Simulation summary

compound, space group, case, method, remark, result
tetragonal strontium titanium oxide, -, "Na(Sr)–Na(Sr) pair, charge -1, spin 1/2, about C1 symmetry, nucleus: O with 2 Ti at 1.90 to 1.98 Å and 2 Sr at 2.69 to 2.73 Å, 2.72 Å from the atom with the most spin, mean of 2 alike", r²SCAN on HSE06 geometries, this charge is never the stable one; some of the distortion may be the host's own; in a test radical the isotropic part was over 25% off the all-electron value, isotropic ¹⁷O hyperfine coupling a -10.6 MHz; axial ¹⁷O hyperfine coupling b (A∥ = a + 2b) -11.1 MHz
the reaction Rh(acac)(cod)* → Rh(CH3C(O)CHC(CH2)O)(cod)* + H* on Rh(111) precovered with 5.1 O per nm², -, "1.57 nm² cell, acac: acetylacetonate, cod: 1,5-cyclooctadiene", harmonic transition-state theory on rev-vdW-DF2, "this method missed its lab check on clean surfaces' barriers; may be too fast, as any rise to the separated fragments isn't counted", log10 of the forward rate constant in s⁻¹ (200 °C) 8.0; log10 of the forward rate constant in s⁻¹ (300 °C) 8.8; log10 of the forward rate constant in s⁻¹ (400 °C) 9.4
S-treated OSi2≡Si dangling bond near the interface of the HfO₂/SiO₂ bilayer on Si(001), -, "interface 4 (lower Si(001) face in contact with SiO₂), 0.5 Å into the Si", TASK, one site in one model; a lower structure may be missing; the passivant also bonds to other atoms; its rebonding leaves an atom further out short of a bond; the same calculation in HSE06 missed its lab check, transition level above valence band of Si (+1/0) 0.09 eV
"As dangling bond with one As, one Ga and one In back-bond near the Al₂O₃/As-terminated In₀.₅Ga₀.₅As(001) interface", -, "1.4 Å into the In0.5Ga0.5As from interface 2, the lower As-terminated (001) face of In0.5Ga0.5As against Al2O3, total charge 0, reaction: among the atoms of As-H + HCl, a step that breaks As-H, As-H and Ga-As and forms As-As and H-H", r²SCAN+rVV10, one path at one site in one model; a more direct path may be much lower; not checked against measurements, forward barrier 1.71 eV; reverse barrier 0.74 eV
SiO2 on 4H-SiC(11-20), -, "Si atom (bonded to 2 O at 1.65 to 1.66 Å, 1 C at 1.89 Å and 1 Si at 2.33 Å; 1.6 Å from the defect's centre; 0.7 Å into the amorphous SiO2 from the interface) at an O vacancy (charge 0; 2.0 Å into the amorphous SiO2 from the interface) in a stack", HSE06 ΔSCF, atoms' shifts narrowly missed their lab check; one small model of the interface; the frozen core made Si's shifts 12% too large in test molecules; includes this model's interface dipole, core-level Si 2p binding-energy shift (relative to the mean line inside the 4H-SiC without the defect) 0.84 eV
gaseous MoF5Cl, -, name: chloropentafluoromolybdenum, binary-encounter-Bethe (BEB) theory on G0W0 levels//ωB97X-D3(BJ), not checked against measurements, total electron-impact ionization cross section at 200 eV 11.4 Å²; total electron-impact ionization cross section at 500 eV 7.41 Å²; total electron-impact ionization cross section at 1000 eV 4.69 Å²
Pd2Si, P-62m, interstitial In, RPBE on r²SCAN geometries, not checked against measurements, solution energy (against bulk In) 0.49 eV
substrate-free film of 6 cation layers cut parallel to (101̄0) from a wurtzite-type GaN crystal (P63mc), -, "2×1 cell, bare, 1 In_Ga per 33 Å² cell, dopants in the second cation layer", LDA on r²SCAN+rVV10 geometries, not checked against measurements, solution energy (taking up wurtzite InN and giving off wurtzite GaN) 0.155 eV per In; change on doping in the vacuum-level step (face near the dopants minus far face) -0.16 eV
gas-phase activation of HI by Ir(Me-amd)(CO)₂ to give the oxidative addition product IrH(Me-amd)I(CO)₂, -, "Me-amd: N,N'-dimethylacetamidinate", transition-state theory with Eckart tunneling on ωB97M-V//ωB97X-D3(BJ), "this method missed its lab check on rates; overstated, as the saddle lies below the reactants; may be far slower at low pressure", "log10 of the rate constant in cm³ molecule⁻¹ s⁻¹ (100 °C, high-pressure limit) -14.5; log10 of the rate constant in cm³ molecule⁻¹ s⁻¹ (200 °C, high-pressure limit) -14.5; log10 of the rate constant in cm³ molecule⁻¹ s⁻¹ (300 °C, high-pressure limit) -14.4; log10 of the rate constant in cm³ molecule⁻¹ s⁻¹ (400 °C, high-pressure limit) -14.3"
the reaction CH3CH2OH* → CH3CHOH* + H* on Ir(111) precovered with 1.9 hfac per nm², -, "1.61 nm² cell, hfac: hexafluoroacetylacetonate", RPBE//rev-vdW-DF2, "the barrier may be too high, as the path starts above the reactants' lowest state; the reactant is unbound in this method, so this means little", activation barrier from the adsorbed reactant 0.75 eV
near-interface oxygen vacancy in a-La₂O₃/a-HfO₂, -, "5.8 Å from interface 2 in a-La₂O₃, coordinated by 4 La", DFT-r2SCAN, one site in one model; the glass itself may hold the carrier; a lower electronic state wasn't relaxed; includes a wider rearrangement of the stack; not converged with the cell's size; the same calculation in HSE06 missed its lab check, transition level above valence band of amorphous La2O3 (+1/0) 3.06 eV
near-interface oxygen vacancy in a-Al₂O₃/a-SiO₂, -, "1.2 Å into the amorphous Al2O3 from interface 2, total charge +1, reaction: H in the O vacancy → the vacancy + H on a nearby anion", r²SCAN + transition-state theory with a kT/h prefactor, "one path at one site in one model; may include a change elsewhere in the stack; more than one step, with one saddle converged; not checked against measurements", log10 of the zero-point-corrected forward rate per second (at 125 °C) -19.4; log10 of the zero-point-corrected forward rate per second (at 400 °C) -6.0; log10 of the zero-point-corrected reverse rate per second (at 125 °C) -0.3; log10 of the zero-point-corrected reverse rate per second (at 400 °C) 5.3
monoclinic zirconium oxide, "P2₁/c, no. 14", "Rh(Zr), charge -2, spin 1/2, about C1 symmetry, nucleus: O with 3 Zr at 2.08 to 2.16 Å, 2.56 Å from the atom with the most spin", r²SCAN on HSE06 geometries, this charge is never the stable one; in a test radical the isotropic part was over 25% off the all-electron value, isotropic ¹⁷O hyperfine coupling a -38.6 MHz; axial ¹⁷O hyperfine coupling b (A∥ = a + 2b) -4.65 MHz
"Mo-doped ZnO (P63mc, 6.25% of Zn sites substituted, 2.6×10²¹ cm⁻³)", -, "periodic array of neutral dopants, undoped r2SCAN lattice, site symmetry m, no SOC", TASK on r²SCAN geometries, "not checked against measurements; another form is close in energy, and other methods may prefer it; dopant states pin the Fermi level, so the carrier count is an estimate", Fermi level above the conduction band edge (undoped host with as many electrons in rigid bands) 1.495 eV; density of states at the Fermi level (undoped host with as many electrons in rigid bands) 2.7e+21 per eV per cm³
glassy Ga₂O₃, -, "O atom (bonded to 3 Ga; 3.76 Å from the defect) at an O vacancy (charge +2; the missing O was bonded to 3 Ga; nearest metals Ga at 1.7 Å, Ga at 2.1 Å, Ga at 2.8 Å, Ga at 3.1 Å and Ga at 3.6 Å)", DFT-r2SCAN, such values missed their lab check; a learned potential made the glass; includes a lasting rearrangement of the glass, quadrupole coupling C_Q of ¹⁷O 5.13 MHz; field-gradient asymmetry η 0.81
(101)-oriented alpha-cristobalite SiO₂ with 4.9 Q3 Si-OH surface sites per nm², -, "band of the rock of CH3 bonded to O (6 modes per cell) at the reacting site before the step O-Hf(OMe)3* + H2O → O-Hf(OH)(OMe)2* + MeOH (earlier: Hf(OMe)4 monomer binds at O-H and loses OMe as MeOH), 1.6 nm² per periodic cell", DFT-PBEsol, such values missed their lab check in r2SCAN+rVV10, harmonic wavenumber (intensity-weighted mean) 1133 cm-1
cubic yttrium(III) oxide, -, "Zn(Y), 0 charge state, spin-1/2, at the Y site with 6 O neighbors at an average distance of 2.28 Å, near-C1 symmetry", PBEsol on HSE06 geometries, "a lower, rearranged state exists", net spin on all the O atoms 1.02 electrons; net spin on all the Y atoms -0.02 electrons; net spin on all the Zn atoms 0.00 electrons
Si2N2O, Cmc21, "Al on Si's site next to Al on Si's site, in its lowest form at each charge", HSEsol, the supercell may bias an open shell's anisotropy; not checked against measurements, "lowest principal value of the elastic dipole (positive if it expands the crystal) (charge +1, Fermi level at the valence band top) 4.8 eV; middle principal value of the elastic dipole (positive if it expands the crystal) (charge +1, Fermi level at the valence band top) 10.2 eV; highest principal value of the elastic dipole (positive if it expands the crystal) (charge +1, Fermi level at the valence band top) 13.7 eV"
V_O in a-In-Ga-Zn-O (In:Ga:Zn = 5:1:6), -, "N = 162 atoms, sample 7", HISS + transition-state theory with r²SCAN prefactors, a learned potential made the glass; not checked against measurements; corrected for the glass's own relaxation, "activation energy of the defect's diffusivity (charge +2, 100 to 400 °C) 1.67 eV; log10 of the diffusivity's Arrhenius prefactor in cm²/s (charge +2, 100 to 400 °C) -0.3"
"free-standing Hf₀.₅Zr₀.₅O₂ slab (parent phase: antipolar orthorhombic Pbca, orientation: (211), cation layers: 5)", -, "indexed with a = 10.0 Å, b = 5.2 Å, c = 5.1 Å, Hf and Zr on alternating planes, each surface with 4 × (2 F in place of one O) per 90 Å²", r²SCAN+rVV10, not checked against measurements, mean bond length in cation layer 1 (counted from the face with the higher vacuum level) 2.119 Å; mean bond length in cation layer 2 (counted from the face with the higher vacuum level) 2.144 Å; mean bond length in cation layer 3 (counted from the face with the higher vacuum level) 2.142 Å; mean bond length in cation layer 4 (counted from the face with the higher vacuum level) 2.143 Å; mean bond length in cation layer 5 (counted from the face with the higher vacuum level) 2.120 Å
O at the N site near the GaN(0001) interface with Al₂O₃ on top, -, "Ga-face GaN(0001)/Al₂O₃, interface no. 1, 0.9 Å on the GaN side", TASK, one site in one model; a metastable level in HSE06; the same calculation in HSE06 missed its lab check, transition level above valence band of GaN (0/-1) 2.25 eV
gas-phase ligand-exchange reaction TaHCl₄ + SiH₄ → TaH₂Cl₃ + SiH₃Cl, -, -, CCSD(T)//ωB97X-D3(BJ), "not checked against measurements; its basis overbinds saddles with such heavy atoms, so the barrier is probably too low", "activation enthalpy at 298 K (from separated reactants, singlet path) 86.4 kJ/mol"
O(2×2)/Ru(0001) surface with hcp-site O at 1/4 ML coverage, -, "C atom (bonded to H and 2 C, and to O of the surface) of intact adsorbed CpH, at a coverage of 0.99/nm²", RPBE ΔSCF on r²SCAN+rVV10 geometries, "its lab check passed, but had no case like this; a bond of the surface opens", "core-level C 1s binding energy (from the Fermi level, calibrated to one measured line) 285.65 eV"
Ga–O bond cleavage in the gallium silicate cluster model Ga(OH)₂(H₂O)–OSi(OH)₃ by aqueous H₂O₂ with the reagent's O–O bond left intact, -, "3 additional explicit water molecules, 1 M etchant, pathway in which the metal first binds the incoming group", ωB97M-V/SMD//B3LYP-D4, "this method missed its lab check; includes the metal's uptake of water; the metal may hold too few waters; forms with a further bridge, which can be much lower, were left out", electronic energy of the third intermediate relative to the separated reactants (with the bond whole and a new group other than water on the metal) -55.7 kJ/mol; electronic energy of the fourth transition state relative to the separated reactants (Ga-O breaks) -42.1 kJ/mol; electronic energy of the product complex relative to the separated reactants -51.4 kJ/mol
GaAs (gallium(III) arsenide), -, "Au(Ga), minimum-energy configuration at every charge state", DFT-r2SCAN, -, transition level above valence band (-1/-2) 0.60 eV; pressure coefficient of the transition level's height above the valence band (-1/-2) 12 meV/GPa; pressure coefficient of the transition level's depth below the conduction band (-1/-2) 99 meV/GPa
intralayer Si interstitial in free-standing monolayer WSi₂N₄, -, -, DFT-HSE06, the same atoms are lower as another defect; such values missed their lab check, transition level above valence band (+1/0) 0.64 eV; transition level below conduction band (+1/0) 2.00 eV; transition level relative to the vacuum level (+1/0) -4.84 eV; transition level above valence band (0/-1) 2.46 eV; transition level below conduction band (0/-1) 0.18 eV; transition level relative to the vacuum level (0/-1) -3.02 eV
layered hexagonal (flat-constrained) Al₀.₇₅Sc₀.₂₅N anion-doped with O on 6.25% of anion sites and charge-compensated by vacancies on 2.08% of cation sites, -, "wz (0001) in-plane lattice, ε_∥ = -2%, 1 SQS, Al₃₅Sc₁₂N₄₅O₃", HSE06 on r²SCAN+rVV10 geometries, not checked against measurements, energy relative to the wurtzite film 425.7 meV per formula unit
α-aluminium oxide, "R3̄c, no. 167", "Si(Al)–Si(Al) pair, charge +1, spin 1/2, about C1 symmetry, nucleus: O with 1 Si at 1.70 Å and 2 Al at 1.85 to 1.96 Å, 2.45 Å from the atom with the most spin", PBEsol on HSE06 geometries, "this charge is never the stable one; the sign means little, as η is near 1", quadrupole coupling eQVzz/h of ¹⁷O 3.78 MHz
amorphous oxide with a metal composition of In:Ga:Zn = 1:3:2, -, "Zn atom (bonded to 5 O; to 4 O without the defect; 2.52 Å from the defect) at interstitial H (charge -1; as a hydroxyl; nearest metals Ga at 2.3 Å, Zn at 2.5 Å, Zn at 3.0 Å, In at 3.2 Å and Zn at 3.4 Å)", DFT-r2SCAN, "such values missed their lab check; a learned potential made the glass; metals trap two of the electrons, and in HSE06 such forms are almost never as stable as charge +1", quadrupole coupling C_Q of ⁶⁷Zn 30.0 MHz; field-gradient asymmetry η 0.24
Cl loss from TiCl₄* to give TiCl₃* and Cl* on the Al-terminated (110) facet of Al₃Ti already carrying 17.1 H adatoms per nm², -, slab cell with a surface area of 1.4 nm², harmonic transition-state theory on optB88-vdW//rev-vdW-DF2, "the same calculation in rev-vdW-DF2 missed its lab check on clean surfaces' barriers; an adsorbed state may be short-lived; the search may have missed a lower arrangement of the layer; may be too fast, as any rise to the separated fragments isn't counted", log10 of the forward rate constant in s⁻¹ (200 °C) 10.7; log10 of the forward rate constant in s⁻¹ (300 °C) 10.9; log10 of the forward rate constant in s⁻¹ (400 °C) 11.0
zinc-blende silicon carbide, -, "Mo(Si), 3C polytype, charge 0, spin 1, about Td symmetry, nucleus: Si with 4 C at 1.89 Å, 4.36 Å from the atom with the most spin, mean of 6 alike", r²SCAN on HSE06 geometries, -, net spin on the atom (in its Voronoi cell) 0.000 electrons
IrCl(CO)₃* → Ir(CO)₃* + Cl* on Si-terminated IrSi(011) (b < a < c) with 10.2 H nm⁻² preadsorbed, -, slab cell with a surface area of 1.57 nm², RPBE//rev-vdW-DF2, "the layer rearranges into a higher form than its reference, and a lower one may exist", "activation barrier from the adsorbed reactant 0.78 eV; energy of the transition state less that on the clean surface, both relative to the gas 1.32 eV"